{"formula": "thermal atomic layer deposition of Rh on Rh(111) using RhH(CO)4, NH3 and H2, pulsed in that order", "case": "doses: 10 Pa for 2 s then 100 Pa for 10 s then 100 Pa for 10 s, with 5 s purges", "xc": "a mean-field microkinetic model on rev-vdW-DF2 (worse than guessing on published processes)", "remark": "this model missed its lab check; the model has no sink for the precursor's carbon, so any that stays limits growth; unlimited, CVD-like growth from an endless supply of gas", "net Rh growth per cycle (100 °C) [atoms/nm²]": 8.0, "net Rh growth per cycle (400 °C) [atoms/nm²]": 140000}